Formula; Space group; Case; Method; Volume [Å³ per atom]
TiRuAl2; F-43m, No. 216; at 4 GPa; DFT-PBEsol; 13.8